{"formula": "NaTl-type LiZn", "xc": "PBEsol", "formation energy from the elements [eV/atom]": -0.2}
{"formula": "orthorhombic LaPd", "sg": "Cmcm", "xc": "r2SCAN", "formation energy from the elements [eV/atom]": -0.8, "experiment": "formation enthalpy = -150 kJ/mol (298 K, high temperature calorimetry)"}
{"formula": "rhombohedral manganese bismuth telluride (Bi2MnTe4)", "sg": "R-3m", "xc": "r²SCAN+rVV10", "formation energy from the elements [eV/atom]": -0.3}
{"formula": "tetragonal ordered Mg0.4Hg0.2Cd0.4Se", "sg": "I-4m2", "xc": "r²SCAN+rVV10", "formation energy from the elements [eV/atom]": -0.9}
{"formula": "triclinic Sr15Ni16MoO48", "sg": "P1", "xc": "r²SCAN+U", "formation energy from the elements [eV/atom]": -1.8}
{"formula": "Ca6MoO8", "sg": "Fm-3m", "xc": "r2SCAN", "formation energy from the elements [eV/atom]": -3.0}
{"formula": "tetragonal CdGa2SiN4", "sg": "I-42m", "xc": "r2SCAN", "formation energy from the elements [eV/atom]": -0.6}
{"formula": "orthorhombic Ra2ZrS4", "sg": "Pnma", "xc": "r2SCAN", "formation energy from the elements [eV/atom]": -2.1}